Compound & Space group & Case & Functional & Remark & Result \\
\hline
wz-GaN:Mg,Zr with 8.33% Mg and 8.33% Zr as percentages of all cation sites & - & (0001) film at -2% biaxial strain, one quasi-random Ga40Mg4Zr4N48 cell, single domain & LDA & the same calculation in r2SCAN+rVV10 missed its lab check & d33,eff of a clamped film along the film normal 2.72 pm/V \\
isolated slab with 2 metal-atom layers built from bulk P21/c ZrO₂ in the (001) orientation & - & bare & PBEsol in Quantum ESPRESSO on r2SCAN+rVV10 geometries & not checked against measurements; it may have no barrier to the lower form; only metastable & surface energy per unit area (mean of both faces) 1.74 J/m^2 \\
hydroxylated α-cristobalite SiO₂(101) (single silanols, 4.9 OH/nm²) & - & O atom (in H5HfO3Si; bonded to H and Hf; accepting an H bond from O; one of 2 alike) of the adsorbed product of the step Hf-O-H* + SiH3(NiPr2) → Hf-O-SiH3* + HNiPr2 (earlier: HfCl4 binds at O-H and loses Cl as HCl, then H2O replaces the grafted group's Cl with OH, releasing HCl (three times)), coverage 0.61 per nm² & r2SCAN ΔSCF on r2SCAN+rVV10 geometries & not checked against measurements; the product may have lower forms & O 1s chemical shift referenced to the oxygen atom bonded to 2 H in the free H₂O molecule -2.21 eV; ΔBE_initial(O 1s) vs. O bonded to 2 H in H₂O(g) 0.34 eV; final-state relaxation contribution to the O 1s chemical shift from oxygen bonded to 2 hydrogen atoms in the free H₂O molecule -2.55 eV \\
bixbyite In2O3 & Ia-3 & Zn on In's site next to interstitial H, charge 0, on the In site with 6 O at 2.13 to 2.23 Å & r²SCAN & - & average net Bader charge of 2 oxygen atoms at a distance of 3.6 Å from the defect centre -1.29 e; Bader charge of one In atom 4.0 Å from the defect center 1.94 e; Bader charge of one O atom 4.0 Å from the defect center -1.29 e; average net Bader charge of 2 oxygen atoms at a distance of 4.1 Å from the defect centre -1.29 e \\
amorphous Ta2O5 between TiN(001) electrodes with 5.2 more O per nm² & - & O atom (bonded to 2 Ta at 1.83 to 2.02 Å with an angle of 139°; 4.0 Å into the amorphous Ta2O5 from the electrode's outer plane) in a stack & r²SCAN & one small model of the interface & ground-state Bader charge of O -1.17 e; electron accumulation on the atom upon its core ionization, counted over bands within approx. 1 eV of the Fermi level 0.00 \\
GaHf₂Sb₃ & P-4m2, No. 115 & r2SCAN structure & r²SCAN & - & (ρ₀λ)_a, constant mean free path 15.3 ×10⁻¹⁶ Ω m²; (ρ₀λ)_c, constant mean free path 74.4 ×10⁻¹⁶ Ω m²; ρλ product (constant mean free path, from the direction-averaged conductivity) 20.8 ×10⁻¹⁶ Ω m² \\
dissociation of adsorbed NH₃ into adsorbed NH₂ and H on Ru(0001) with 1.3 preadsorbed ethylbenzene molecules per nm² & - & 1.59 nm² cell, PhEt: ethylbenzene & rev-vdW-DF2 & this method missed its lab check on clean surfaces' barriers & activation energy from the adsorbed reactant 1.34 eV; activation barrier for the back reaction starting from separately adsorbed products 1.51 eV; apparent activation energy relative to the gas-phase reactant 0.35 eV \\
C & Fd-3m, No. 227 & (Va_C–N_C) defect complex, in its lowest form at each charge & HSEsol & - & lowest principal value of the force dipole tensor at defect charge q = 0 (positive when it dilates the crystal) -9.3 eV; intermediate principal elastic dipole component, charge 0 (sign convention: positive = expansive) -0.4 eV; highest principal component of the elastic dipole tensor, P_max (charge state 0, positive for expansion of the host) 9.0 eV \\
the gas-phase reaction GeH2(CO) → GeH2 + CO & - & - & a collision-limit estimate on r2SCAN-D4//PBE0-D3(BJ) & not checked against measurements & upper bound on log10(k∞/s⁻¹) at 200 °C 4.8; upper bound on log10(k∞/s⁻¹) at 300 °C 6.8; upper bound on log10(k∞/s⁻¹) at 400 °C 8.2 \\
AlAs & - & point defect Ge_Al, in the growth that favours it most, with chemical potentials relative to the elements of -0.05 eV for Ge and -1.18 eV for Al & r2SCAN with HSE06 band edges & not checked against measurements & formation energy E_f of the defect with charge +1 for a Fermi level at the top of the valence band -0.71 eV; formation energy E_f of the defect with charge -1 for a Fermi level at the top of the valence band 3.26 eV; formation energy with the Fermi level at midgap 0.33 eV \\
reaction Ni(CH3CH(CH3)NC(CH2)NCH(CH3)CH3)(iPr-amd)* → Ni(iPr-amd)* + CH3CH(CH3)NC(CH2)NCH(CH3)CH3* on Ni/Si-terminated NiSi(111) & - & iPr-amd: N,N'-diisopropylacetamidinate & harmonic transition-state theory on r2SCAN+rVV10//rev-vdW-DF2 & the same calculation in rev-vdW-DF2 missed its lab check on barriers; the barrier may be far too high, as the path may not begin at the reactant's lowest pose & log10(kf/s⁻¹) at 200 °C 5.6; log10(kf/s⁻¹) at 300 °C 7.1; log10(kf/s⁻¹) at 400 °C 8.1; log₁₀(k_−1/s⁻¹), reverse step, per site with θ = 1 for each reacting adsorbate, T = 300 °C -6.9 \\
NiO⁻ + O dissociation channel of electron attachment to an isolated NiO₂ molecule & - & - & ωB97M-V//ωB97X-D3(BJ) & not checked against measurements; unsure, as CCSD(T) disagrees; a ground state's spin is unsure & thermodynamic threshold energy at 0 K 1.63 eV \\
Si(100)-(2×1):Br with one Br on each dimer atom & - & etch step (*Si)2(*SiBr)SiBr → the surface without it + SiBr2(g) (SiBr2 leaving, with its neighbour's Br), 1.18 nm² cell & r2SCAN+rVV10 & this method missed its lab check on desorption; for the first to leave a perfect terrace; other bonds change too & E_rxn to the isolated products 5.60 eV \\
Sb5 cluster on freestanding monolayer MoS₂ with one in 16 top S atoms missing & - & unreacted with the surface & r2SCAN+rVV10 & this method missed its lab check; only one of the forms has an atom in the vacancy; the flat form isn't level & energy of the heaped or upright form less the flat-lying form -2.59 eV \\
Zr + Xe system (two neutral atoms in free space) & - & lowest electronic state found, classical scattering by the repulsive part of the potential, Zr striking Xe at rest, by laboratory energy & scalar-relativistic r2SCAN & not checked against measurements & Sn at 169 eV 490 eV Å²; Sn at 508 eV 894 eV Å²; Sn at 1695 eV 1580 eV Å²; Sn at 5084 eV 2540 eV Å² \\
K adatom on a freestanding InSe monolayer & - & - & r2SCAN+rVV10 & - & charge state with the lowest formation energy at midgap EF 1 e \\
Ge & - & (Ga_Ge–As_Ge) defect complex, at the measured lattice, charge 0, atom: As with 3 Ge at 2.48 Å and 1 Ga at 2.50 Å, part of the defect & r²SCAN & - & ground-state Bader charge of As -0.48 e \\
loss of CH₃ from AlH(CH₃)₂* to give AlH(CH₃)* + CH₃* on Al-terminated θ-CuAl₂(001) already covered by 6.8 CH₃ per nm² & - & 1.46 nm² cell & rev-vdW-DF2 & this method missed its lab check on clean surfaces' barriers; the saddle has no imaginary mode on a rigid slab; the surface itself rearranges; the layer rearranges into a higher form than its reference, and a lower one may exist & apparent activation energy relative to the gas-phase reactant -0.29 eV; transition-state destabilisation relative to the clean surface, both energies referenced to the gas (positive = less stable) 1.07 eV \\
H_O at the 180° domain wall on (100) in polar orthorhombic Hf₀.₅Zr₀.₅O₂ (space group Pca2_1) & - & with the tetragonal pattern reversed and the polar layers in register, cations ordered in planes that alternate along c, charge +1, defect at (0.25, 0.75, 0.25) of the non-polar parent's cell, 3-fold O site, one defect per 51 Å² of wall & r2SCAN+rVV10 & not checked against measurements; the two domains differ here, though by symmetry they shouldn't; the wall doesn't stay at some places; the wall slides freely from some places; uncorrected for its images' field, which can attract the wall & domain-wall binding energy of the defect (positive = bound) 0.347 eV \\
dissociation of adsorbed CH₂C(CH)CH₂ into adsorbed CH₂C(C)CH₂ and H on Mo(111) & - & - & optB88-vdW//rev-vdW-DF2 & not checked against measurements & reaction energy relative to isolated adsorbed species, without coadsorbate interactions -0.43 eV \\
near-interfacial V_O in an amorphous HfO₂/In₃GaZn₂O₈ bilayer, both layers amorphous & - & 1.1 Å into the amorphous HfO2 from interface 1, at a site bonded to 2 Hf + 1 Zn & HISS & one site in one model; one charge is only metastable; a lower structure may be missing; the same calculation in HSE06 missed its lab check & thermodynamic transition level ε(+2/0) relative to the valence band maximum of amorphous In₃GaZn₂O₈ 3.64 eV \\
CH3CC adsorbed on Si-terminated C49-TiSi2(021) (axes a < c < b) & - & - & rev-vdW-DF2 & - & q_ads (Bader) -1.83 e; ΔWF on adsorption, 1.36 nm² per adsorbate -0.22 eV; maximum harmonic vibrational wavenumber of the adsorbate 2999 1/cm \\
gas-phase dissociative electron attachment e⁻ + Hf(SiH3)(OMe)3 → Hf(SiH3)(OMe)2 + OCH3⁻ & - & - & B2GP-PLYP-D3(BJ)//ωB97X-D3(BJ) & not checked against measurements & thermodynamic threshold energy at 0 K 4.04 eV \\
pristine NiAl (110) facet & - & surface Al atom (bonded to 6 Ni and 2 Al, and to C and Al of the adsorbate; 0.3 Å above the adsorbate-free surface's top heavy atom) beside intact adsorbed AlEt3, coverage 1.08 per nm² & r2SCAN ΔSCF on r2SCAN+rVV10 geometries & its lab check passed, but had no case like this; its calibration, in a metal, may not carry over & Al 2p3/2 core-level binding energy relative to EF (calibrated against one experimental peak) 72.62 eV \\
wet-etch step in which aqueous HF cleaves the Ge-H bond of SiGe (modeled as the cluster Ge(SiH₃)₂(OH)-H) & - & 3 further explicit waters, etchant at 1 mol/L, associative path & r2SCAN-D4/SMD//B3LYP-D4 & this method missed its lab check; the change with temperature is unreliable; ωB97M-V's barriers for Ge and SiGe are far above those from measured etch rates & common logarithm of the transition-state theory (TST) rate per bond per second in 1 molar etchant at 80 °C -4.1 \\
gas-phase reaction CoCl2(NCMe) → CoCl2 + MeCN & - & NCMe: acetonitrile & a collision-limit estimate on PBE0-D3(BJ) & not checked against measurements & upper bound on log10(k∞/s⁻¹) at 200 °C 6.3; upper bound on log10(k∞/s⁻¹) at 300 °C 8.0; upper bound on log10(k∞/s⁻¹) at 400 °C 9.1 \\
zinc-blende SiGe & - & point defect Va_Ge, an ordered alloy, net spin 1 μB at charge -1 and 2 μB at charge -2 & HISS & the same atoms are lower as another defect; the spin is unsure; this method missed its lab check & double acceptor level (1-/2-) above Ev 1.03 eV; double acceptor level (1-/2-) below Ec 0.32 eV \\
4H-SiC(0001) with one OH bonded to every surface silicon atom & - & etch step (*C)3Si(OH) + H2O(g) → (*C)2Si(OH)2 + *CH (H2O breaking the Si-C back bond), 0.98 nm² cell & HSE06-D3(BJ)//r2SCAN+rVV10 with a ωB97M-V cluster correction & r2SCAN+rVV10 missed its lab check on barriers; a higher saddle may lie on the way; on the hexagonally stacked one of this polytype's two terraces; the saddle covers only a later part of the step & Ea (from the adsorbed state) 3.53 eV; transition-state energy relative to the separated reactants 3.13 eV \\
the reaction cyclo[C(CH2CH3)(SiCl2)CHCHCHCH]* → cyclo[C(CH2CH3)(SiCl)CHCHCHCH]* + Cl* on Ru/Si-terminated CsCl-type RuSi(110) & - & - & harmonic transition-state theory on rev-vdW-DF2 & this method missed its lab check on barriers & log10(kf/s⁻¹) at 200 °C 6.5; log10(kf/s⁻¹) at 300 °C 7.6; log10(kf/s⁻¹) at 400 °C 8.3; log₁₀(k_−1/s⁻¹), reverse step, per site with θ = 1 for each reacting adsorbate, T = 300 °C 9.5 \\
Cu & Fm-3m, No. 225 & under a constant hydrostatic tension of 2 GPa, in tension along [111], other stresses relaxed, stress and strain counted from the hydrostatic state & r²SCAN & past the first instability in r2SCAN & min. phonon freq. (12.5% tensile strain, small-supercell q-points, excl. Γ acoustic modes, imaginary if < 0) 1.43 THz; min. phonon freq. (15% tensile strain, small-supercell q-points, excl. Γ acoustic modes, imaginary if < 0) 0.52 THz; min. phonon freq. (17.5% tensile strain, small-supercell q-points, excl. Γ acoustic modes, imaginary if < 0) -1.11 THz \\
low-density a-InGaZnO₄ model with ρ = 4.75 g·cm⁻³ & - & O atom (bonded to 1 In, 1 Ga and 1 Zn; 3.54 Å from the defect) at interstitial H (charge -1; as H on metal; nearest metals Ga at 1.6 Å, Zn at 2.1 Å, Ga at 3.2 Å, Zn at 3.4 Å and In at 3.7 Å) & r²SCAN & such values missed their lab check; a learned potential made the glass; usually not the lowest form at this charge & nuclear quadrupole coupling constant C_Q of ¹⁷O 4.62 MHz; EFG asymmetry parameter η 0.62 \\
the transition state of the gas-phase silylation MoO2Cl2 + SiHCl3 → MoO2(SiCl3)Cl + HCl & - & singlet path & ωB97X-D3(BJ) & - & distance between the H and Cl atoms of the bond being made 1.46 Å; Mayer bond index for the forming H-Cl bond 0.54 \\